Within binary-encounter-Bethe (BEB) theory on Hartree-Fock orbitals with an ωB97M-V threshold, gaseous AlMe3(PMe3) (name: trimethyl(trimethylphosphine)aluminium) (remark: this method missed its lab check) is found to have a maximum total EI cross section of 24.8 Å².
Within rev-vdW-DF2, a bilayer of WSiGeN4 (N-Ge-N-W-N-Si-N from the bottom) on WSi2N4 in AbBcBbA BaAcAaB stacking (sites lettered from the bottom, anions in capitals, strained to a common lattice) (remark: not checked against measurements) is found to have a valence band edge Ev relative to the vacuum above the top surface of -4.649 eV and a CBM vs. vacuum (top surface) of -3.409 eV.
Within r2SCAN ΔSCF, an O atom (neighbours Ga at 1.82 Å (which has 5 O), Zn at 1.91 Å (4 O), Zn at 1.93 Å (5 O)) in amorphous InGaZnO_x (In/Ga/Zn molar ratio 3/2/1) (quenched, defect-free, sample ID 4) (remark: not checked against measurements; a learned potential made the glass) is found to have an O 1s chemical shift in binding energy, referenced to the average of all O sites in the defect-free film of -0.10 eV.
Within RPBE, S on Cu sites at the coincidence-matched interface of TiN(001) with Al-terminated θ-CuAl2(001) (A = 0.72 nm² per solute, coincidence lattice of 1:4 surface meshes, azimuthal rotation 0°, TiN strained by 0.3% and 0.3%) (remark: not checked against measurements; an idealized interface, with no sites tried inside the TiN; the solute relaxes over 1 Å off that site) is found to have a segregation energy from its most stable form, off the lattice sites beside an empty Cu site, in bulk CuAl2 (negative if bound) (most stable site) of -0.65 eV.
Within r²SCAN, tantalum incorporated on the molybdenum sublattice in Mo3Al intermetallic (Pm-3n, no. 223) (chemical-potential range limited by precipitation of the pure elements or by vacancies forming spontaneously, without other compounds as competing phases) (remark: not checked against measurements) is found to have a heat of solution of bulk tantalum at the Mo-rich limit of -0.16 eV and a heat of solution of bulk tantalum at the Al-rich limit of -0.50 eV.
Ga on Ge's site next to N on Ge's site in diamond-cubic Ge (Fd-3m) (in its lowest form at each charge) was studied in DD-r2SCAN, where its minimum principal component of the elastic dipole tensor for q = 0 (positive = expansive) equals -11.9 eV, its intermediate eigenvalue of the elastic dipole tensor in charge state 0 (positive for lattice expansion) equals -11.9 eV and its largest principal value of the elastic dipole tensor in charge state 0 (positive for lattice expansion) equals -11.6 eV.
Within r2SCAN+rVV10, an antiparallel bilayer of CdI2-type ZnCl2 on GaS in AbbA CbA stacking (stacking listed bottom to top, anions in uppercase, layers strained to a common in-plane lattice constant) (remark: not checked against measurements) is found to have a VBM energy at 0.27 of the way from Γ to K, with the vacuum level above the slab set to zero of -6.406 eV, a wavefunction weight on layer 1 from the bottom at the valence band edge Ev of 97 %, a wavefunction weight on layer 2 from the bottom at the valence band edge Ev of 3 %, an EC(M) − E_vac,top of -3.641 eV, a CBM weight on layer 1 from the bottom of 95 % and a CBM weight on layer 2 from the bottom of 5 %.
Within r2SCAN ΔSCF, a Ga atom (with a share of the trapped electrons; neighbours O at 1.95, 1.96, 1.97 and 2.01 Å; nearest metal Ga at 2.50 Å; 1.85 Å from the defect) at an O vacancy (charge 0; the missing O was bonded to 4 Ga; nearest metals Ga at 1.9 Å, Ga at 1.9 Å, Ga at 2.4 Å, Ga at 2.8 Å and Ga at 3.1 Å) in In-Ga-O in the amorphous phase (In:Ga at. ratio 1:5) (remark: not checked against measurements; a learned potential made the glass; includes a lasting rearrangement of the glass) is found to have a Ga 2p chemical shift in binding energy, referenced to the average of all Ga sites in the defect-free film of -0.81 eV.
the ZrN(100) surface carrying 1.2 adsorbed bromine atoms per nm², with no adsorbates beforehand (surface area of 0.84 nm² per cell) was studied in r2SCAN+rVV10 (remark: from a provisional projection), where its mean ICOHP of the intact Zr–N back bonds before modification, for surface Zr bonded to 1 Br of the added atoms equals -3.69 eV and its average Zr-N back-bond ICOHP after surface modification (unbroken bonds, surface Zr with 1 added Br) equals -3.36 eV.
An O atom (bonded to 1 In, 1 Ga and 2 Zn at 1.92 to 2.15 Å) in amorphous In-Ga-Zn oxide (In:Ga:Zn = 1:2:1) (defect-free, quenched sample 6) was studied in LAK on r2SCAN geometries (remark: such values missed their lab check; a learned potential made the glass; the sign means little, as η is near 1), where its ¹⁷O C_Q equals 2.67 MHz.
Within rev-vdW-DF2, the reaction CHCHCCCHCHCCH* → CHCCHCHCC* + C2H2* on Rh(100) (remark: not checked against measurements) is found to have an energy of reaction with all species adsorbed separately of -0.47 eV.
Germanium incorporated on the phosphorus sublattice in ZB InP (charge 0, spin 1/2, about C1 symmetry, nucleus: In with 3 P at 2.54 to 2.57 Å and 1 Ge at 2.70 Å, 2.7 Å from the atom with the most spin) was studied in PBEsol on HSE06 geometries (remark: sensitive to the k-mesh; the isotropic part lacks core polarization), where its ¹¹⁵In isotropic hyperfine constant equals 91.1 MHz and its anisotropic ¹¹⁵In hyperfine interaction constant b (A∥ = a + 2b) equals 39.9 MHz.
Within rev-vdW-DF2, SiCl4* on TaSi2(10-12) (Si-terminated) with 15.7 F per nm² pre-adsorbed (in-plane cell area 1.53 nm²) (remark: this method missed its lab check on clean surfaces; the surface itself rearranges; the layer rearranges into a lower form than its reference; the layer has a lower arrangement that the search missed; the search may have missed a lower arrangement of the layer; may include a further rebuilding of the surface) is found to have an Ead (negative = bound) of -0.31 eV and a change in adsorption energy relative to the clean surface (positive = weaker binding) of 0.10 eV.
the bimolecular gas-phase exchange SiH2I2 + BBr3 → SiHBrI2 + BHBr2 was studied in transition-state theory with Eckart tunneling on ωB97M-V//ωB97X-D3(BJ) (remark: not checked against measurements), where its base-10 logarithm of the limiting high-pressure rate constant k∞ in cm³ molecule⁻¹ s⁻¹ at 100 °C equals -26.8, its base-10 logarithm of the limiting high-pressure rate constant k∞ in cm³ molecule⁻¹ s⁻¹ at 200 °C equals -24.4, its base-10 logarithm of the limiting high-pressure rate constant k∞ in cm³ molecule⁻¹ s⁻¹ at 300 °C equals -22.9 and its base-10 logarithm of the limiting high-pressure rate constant k∞ in cm³ molecule⁻¹ s⁻¹ at 400 °C equals -21.8.
Within B3LYP-D4/C-PCM, the third transition state in the aqueous cleavage of the Si-O bond of Si(CH2OH)(OH)2-OSiH3 (a cluster model of a low-k film or a silane's monolayer) by H3PO4 (3 further explicit waters, etchant at 1 mol/L, associative path; at this point: Si-O breaks) is found to have a Si–O distance to the leaving group of 2.285 angstrom and an absolute value of the imaginary frequency of 67 cm-1.
B on N's site next to Mg on B's site in h-BN (P63/mmc) (at the measured lattice, charge 0, spin 1/2, about C1 symmetry, nucleus: B with 2 N at 1.42 to 1.47 Å and 1 B at 1.61 Å, 1.61 Å from the atom with the most spin, mean of 2 alike) was studied in r2SCAN on HSE06 geometries, where its ¹¹B quadrupolar coupling constant CQ equals 4.02 MHz and its ∫(ρ↑ − ρ↓) dV over the atom's Voronoi cell equals 0.055 electrons.
Within r2SCAN on r2SCAN+rVV10 geometries, an F atom (bonded to Cl; accepting an H bond from O) of intact adsorbed ClF3 on hydroxylated (0001) slab of wurtzite ZnO (bridging OH: 5.6 nm⁻²) (surface coverage 0.92 nm⁻²) (remark: the slab has an unscreened polarization field; partly dissociated, with a bond stretched by over 18%; at best metastable, as a reacted form is lower; a bond of the surface opens; less sure, as electrons probably drifted into a level that the hole pulls down) is found to have a final-state partial charge on F from Bader analysis, including the charge of the core hole of 0.03 e and a Bader electron gain ΔN of the adsorbate in response to core ionization (overestimates the transferred charge) of 0.38.
the reaction Ru(cymene)(tmm)* → Ru(CH2C(CH)CH2)(cymene)* + H* on Ru(0001) precovered with 7.5 O per nm² (1.59 nm² cell, cymene: p-cymene, tmm: trimethylenemethane) was studied in r2SCAN+rVV10//rev-vdW-DF2 (remark: the same calculation in rev-vdW-DF2 missed its lab check on clean surfaces' barriers), where its activation energy (Ea) relative to the adsorbed reactant state equals 0.48 eV.
The vacancy–hydrogen complex (V_O–H_i) in ordered Hf0.5Zr0.5O2 (Pc, no. 7) (at an O site coordinated by 2 Hf and 2 Zr (mean distance 2.19 Å), magnetic moment 1 μB in charge state 0 and 0 μB in charge state -1, metastable configuration in charge state 0) was studied in HISS (remark: one charge is never the lowest (negative U); such values missed their lab check), where its ΔE_rel at q = 0, initial geometry q = -1 equals 1.14 eV and its ΔE_rel at q = -1, initial geometry q = 0 equals 1.03 eV.
Within HSE06 ΔSCF on r2SCAN+rVV10 geometries, a Cl atom (bonded to 3 La of the surface) of reacted SiMe3Cl (split into C3H9Si (on O) and Cl (on La)) on bare hexagonal La2O3(0001) (coverage 0.83 per nm²) (remark: not checked against measurements; other products may be lower; a little less sure, as it converged slowly) is found to have a Cl 2p3/2 core-electron binding energy (CEBE) shift referenced to Cl attached to Si in an isolated Si(CH3)3Cl molecule of -2.93 eV.
Within harmonic transition-state theory on r2SCAN+rVV10//rev-vdW-DF2, the elementary step NH2N* + * → NH2* + N* on Ir(100) (remark: the same calculation in rev-vdW-DF2 missed its lab check on barriers) is found to have a decadic logarithm of the forward rate coefficient in s⁻¹ at 200 °C of 6.2, a decadic logarithm of the forward rate coefficient in s⁻¹ at 300 °C of 7.3, a decadic logarithm of the forward rate coefficient in s⁻¹ at 400 °C of 8.0 and a log10 of the site-normalized backward rate constant in s⁻¹ at unit coverages, 300 °C of -4.0.
Within PBEsol ΔSCF on HSE06 geometries, an O atom (bonded to 2 Si at 1.58 to 1.74 Å with an angle of 141°; 2.7 Å from the defect's centre; 2.5 Å into the amorphous SiO2 from the Si0.75Ge0.25/SiO2 interface at the channel's upper face) at a Si dangling bond (backed by one Ge, one O and one Si) with added O (charge -1; 0.3 Å into the amorphous SiO2 from the Si0.75Ge0.25/SiO2 interface at the channel's upper face) in a stack of HfO2 with an interfacial layer of SiO2 on Si0.75Ge0.25(001) strained to match silicon (remark: atoms' shifts narrowly missed their lab check; one small model of the interface; the alloy is an ordered stand-in) is found to have a ΔEB(O 1s) relative to the same atom in the defect-free system of -1.61 eV, an initial-state component of the O 1s CLS vs. the same atom in the defect-free cell of -1.45 eV and a ΔEB^final(O 1s), screening term only, vs. the same atom without the defect of -0.16 eV.
Within r²SCAN, Ti migration by the vacancy mechanism in NbAl3 (I4/mmm) (on Al's site, paired with a vacancy of Al) (remark: not checked against measurements; an upper bound; activation energies built on it missed their lab check) is found to have an activation energy for migration within the (001) plane of 1.43 eV, an upper-bound activation energy for migration in three dimensions of 1.66 eV and a highest saddle-point energy for solute jumps, relative to the most stable solute–vacancy pair of 0.92 eV.
Within r²SCAN, the carbon–vacancy complex (C_Si–V_N) in beta-Si3N4 (P63/m, no. 176) (N site type: 3 × Si at mean 1.74 Å, spin polarization 0 μB at q = -1 and 1 μB at q = -2, metastable minimum used for q = -1) (remark: such energies were too low in their lab check) is found to have a photon energy of vertical emission on electron capture at charge -1, if radiative of 1.02 eV, a vertical photoionisation energy for electron release from charge state -2 of 2.64 eV, a vertical emission energy for radiative hole capture at charge state -2 of 2.35 eV and a vertical photoionization energy for hole emission from charge state -1 of 3.97 eV.
An In atom (bonded to 5 O; 2.97 Å from the defect) at an O vacancy (charge 0; the missing O was bonded to 2 In and 1 Zn; nearest metals In at 2.0 Å, Zn at 2.3 Å, In at 2.6 Å, Zn at 2.6 Å and In at 3.0 Å) in amorphous InGaZnO_x (In/Ga/Zn molar ratio 2/1/3) was studied in r²SCAN (remark: not checked against measurements; a learned potential made the glass; it may ionize in a larger cell; with the core hole its sign may differ), where its In 1s BE shift (initial state only) vs. mean In BE of the defect-free film equals 0.21 eV and its In 1s BE shift (initial state only, same atom, defective minus pristine) equals 0.10 eV.
Within r²SCAN, H_i near HfO2/Ga-terminated GaAs(001) (0.1 Å into the amorphous HfO2 from interface 2, the lower cation-terminated (001) face of GaAs against HfO2, bonded to 1 O at charge +1, bonded to 1 Ga + 1 Hf at charge -1, Fermi level at the VBM of GaAs, against H2 molecules) (remark: one site in one model; the H stays a proton, with its electrons on the stack's own atoms; not checked against measurements) is found to have a ΔEf, charge state 0 of 1.25 eV.
silicon diffusion along the CSL heterointerface of Ru(0001) and Ti-terminated TiN(111) (16:13 coincidence cell, rotation angle 13.9°, TiN strained by 0.3% and 0.3%) was studied in PBEsol (remark: the same calculation in r2SCAN missed its lab check; an idealized interface), where its excess energy of Si on a substitutional site over the most favorable Si configuration there equals 0.00 eV and its energy of substitutional Si paired with an Ru-site vacancy, relative to the lowest-energy Si state there equals 1.61 eV.
An O atom (bonded to 4 In; 3.12 Å from the defect) at an O vacancy (charge +2; the missing O was bonded to 3 In; nearest metals In at 2.3 Å, In at 2.3 Å, In at 2.6 Å, In at 3.0 Å and In at 3.5 Å) in In2O3 (amorphous) was studied in HSE06 on r2SCAN geometries (remark: such values missed their lab check; a learned potential made the glass; includes a lasting rearrangement of the glass), where its ¹⁷O C_Q equals 3.87 MHz.
m-Hf0.5Zr0.5O2 in P21/c with Se replacing anions on 3.12% of anion sites (fully relaxed, single Hf16Zr16O62Se2 SQS) was studied in r2SCAN+rVV10, where its average first-shell bond length of Se equals 2.638 angstrom.
Within ωB97X-D3(BJ), the reactant complex of the gas-phase protolysis ScCp2Cl + N2H4 → Sc(NH2NH)CpCl + CpH (S = 0) is found to have a relative entropy at 298 K and 1 bar (vs. separated reactants) of -180.2 J/(mol K) and an overall charge on the first reactant's atoms by Hirshfeld (stockholder) partitioning of -0.21 e.
a Ruddlesden-Popper Sr4Ti3O10 supercell (2 f.u.) in which Pb replaces 2 of the Sr atoms (most stable ordering identified (P-1), optimized at zero stress) was studied in r2SCAN+rVV10 (remark: not checked against measurements), where its average bond length dav of Pb equals 2.549 angstrom, its smallest nearest-neighbor distance around Pb equals 2.368 angstrom, its effective CN of Pb atoms equals 6.1, its max. Pb displacement from ideal site equals 0.15 angstrom, its average bond length dav of Sr equals 2.716 angstrom and its smallest nearest-neighbor distance around Sr equals 2.531 angstrom.
Selenium incorporated on the oxygen sublattice in hafnon (HfSiO4) was studied in r2SCAN with HSE06 band edges, where its ZPL (e⁻ capture at q = +1) equals 5.06 eV, its Franck-Condon shift dFC for capture of an electron by a center of charge +1 equals 0.88 eV, its ⟨ħω⟩ (e⁻ capture, initial q = +1) equals 70 meV, its HR factor S, lower limit (e⁻ capture, charge state +1) equals 12.5, its classical barrier for electron capture by multiphonon emission at a center of charge +1 equals 4.98 eV and its emission linewidth at 300 K for electron capture by the +1 charge state equals 0.62 eV.